Computed values

indium aluminum tungsten oxide glass (In0.74Al0.18W0.08O1.62) / r²SCAN+rVV10 (remark: a learned potential made the glass) / mass density (ρ): 6.397 g/cm^3 / Young's modulus: 107 GPa / average cation CN: 5.44 / average distance between bonded atoms: 2.082 Å / E_form: -2.08 eV atom⁻¹
Te-As-Se glass (40 at.% As and 10.8 at.% Se, balance Te) / HSE06 hybrid DFT (remark: a learned potential made the glass) / calculated E_gap (excl. tail states): 1.49 eV
amorphous Si38Mg36B26 oxide / r²SCAN+rVV10 (remark: a learned potential made the glass) / mass density (ρ): 2.528 g/cm^3 / Young's modulus: 81.1 GPa / average cation CN: 4.11 / average distance between bonded atoms: 1.753 Å / E_form: -2.86 eV atom⁻¹
hafnium silicon lanthanum oxide glass (Hf0.54Si0.31La0.15O1.925) / r²SCAN+rVV10 (remark: a learned potential made the glass) / mass density (ρ): 6.717 g/cm^3 / Young's modulus: 107 GPa / average cation CN: 5.67 / average distance between bonded atoms: 2.073 Å / E_form: -3.50 eV atom⁻¹
S-Sb-Se-As glass (23 at.% Sb, 21.6 at.% Se and 17 at.% As, balance S) / HSE06 hybrid DFT (remark: a learned potential made the glass) / calculated E_gap (excl. tail states): 2.31 eV
amorphous Hf50Sr50 oxide / r²SCAN with HSE06's shift (remark: a learned potential made the glass) / calculated band gap energy by the Tauc method: 5.17 eV / n at 633 nm: 1.907
boron zinc oxide glass (B0.67Zn0.33O1.335) / r²SCAN+rVV10 (remark: a learned potential made the glass) / average distance between bonded atoms: 1.627 Å / E_form: -2.25 eV atom⁻¹
silicon lanthanum aluminum oxide glass (Si0.7La0.16Al0.14O1.85) / HSE06 hybrid DFT (remark: a learned potential made the glass) / calculated Eg (with band tails): 6.08 eV
Te-Ge-Se glass (16 at.% Ge and 16 at.% Se, balance Te) / r2SCAN meta-GGA (remark: a learned potential made the glass) / DC dielectric constant: 25.1
amorphous Sb23Ge22Te42S13 / r²SCAN+rVV10 (remark: a learned potential made the glass) / mass density (ρ): 5.348 g/cm^3 / Young's modulus: 24.6 GPa / mean number of nearest neighbours: 2.78 / average distance between bonded atoms: 2.727 Å / E_form: -0.0194 eV atom⁻¹
lanthanum zirconium aluminum hafnium oxide glass (La0.32Zr0.29Al0.27Hf0.12O1.705) / r2SCAN meta-GGA (remark: a learned potential made the glass) / DC dielectric constant: 19.1
Te-Ge-As-Se glass (18 at.% Ge, 13 at.% As and 12.4 at.% Se, balance Te) / HSE06 hybrid DFT (remark: a learned potential made the glass) / calculated E_gap (excl. tail states): 1.39 eV
Si-B-O glass (cation ratio Si:B = 91:9) / r²SCAN+rVV10 (remark: a learned potential made the glass) / mass density (ρ): 2.185 g/cm^3 / Young's modulus: 64.2 GPa / average cation CN: 3.92 / average distance between bonded atoms: 1.602 Å / E_form: -2.94 eV atom⁻¹
hafnium tantalum silicon oxide glass (Hf0.64Ta0.2Si0.16O2.1) / r²SCAN with HSE06's shift (remark: a learned potential made the glass) / calculated band gap energy by the Tauc method: 5.07 eV / n at 633 nm: 1.994
Si0.771C0.229:H glass (30 at.% H, density 2.259 g/cm³) / r²SCAN+rVV10 (remark: a learned potential made the glass) / Young's modulus: 103 GPa / mean number of nearest neighbours: 4.01 / average distance between bonded atoms: 2.199 Å / E_form: 0.166 eV atom⁻¹ / scalar pressure: 4.2 GPa
Te-Ge-Ga glass (40 at.% Ge and 16 at.% Ga, balance Te) / r²SCAN with HSE06's shift (remark: a learned potential made the glass; this method failed a lab check: Tauc gap, between like materials) / calculated band gap energy by the Tauc method: 0.488 eV
hafnium tantalum aluminum silicon oxide glass (Hf0.66Ta0.16Al0.1Si0.08O2.03) / r²SCAN+rVV10 (remark: a learned potential made the glass) / mass density (ρ): 8.024 g/cm^3 / Young's modulus: 119 GPa / average cation CN: 5.90 / average distance between bonded atoms: 2.036 Å / E_form: -3.48 eV atom⁻¹
amorphous Hf63Sr27Al10 oxide / r²SCAN with HSE06's shift (remark: a learned potential made the glass) / calculated band gap energy by the Tauc method: 5.52 eV / n at 633 nm: 1.933
Se-S-Ge glass (21 at.% S and 15 at.% Ge, balance Se) / r²SCAN with HSE06's shift (remark: a learned potential made the glass) / n at 1550 nm: 2.364
ZrHfON glass (21.4 at.% Zr, 14.3 at.% Hf, 50.2 at.% O and 14.1 at.% N) / r²SCAN+rVV10 (remark: a learned potential made the glass) / mass density (ρ): 7.331 g/cm^3 / Young's modulus: 164 GPa / average cation CN: 6.30 / average distance between bonded atoms: 2.140 Å / E_form: -3.22 eV atom⁻¹
tin zinc silicon gallium oxide glass (Sn0.44Zn0.36Si0.13Ga0.07O1.605) / r2SCAN meta-GGA (remark: a learned potential made the glass) / DC dielectric constant: 12.8
amorphous Ti40Al33Hf27 oxide / r²SCAN+rVV10 (remark: a learned potential made the glass) / mass density (ρ): 5.409 g/cm^3 / Young's modulus: 139 GPa / average cation CN: 5.53 / average distance between bonded atoms: 1.960 Å / E_form: -3.39 eV atom⁻¹
amorphous As40Ge6Se54 / r²SCAN+D3 (remark: a learned potential made the glass) / E_form: -0.0470 eV atom⁻¹
AlLaON glass (34 at.% Al, 9.6 at.% La, 38.3 at.% O and 18 at.% N) / r2SCAN meta-GGA (remark: a learned potential made the glass) / DC dielectric constant: 14.2